{"formula": "ruthenium aluminide (110)/tin monoxide (001) (litharge type) stack", "xc": "r2SCAN+rVV10", "remark": "this method failed its lab check", "work of separation (WoS) [J m-2]": 1.61, "W_adh (upper limit 2 × metal surface energy) [J m-2]": 1.61, "equilibrium wetting angle θ_eq [deg]": 114}
{"formula": "Pbcn Mo2C(101) on Fm-3m K2O(110)", "xc": "r2SCAN+rVV10", "remark": "this method failed a lab check: work of separation", "work of interfacial separation [J m-2]": 1.79}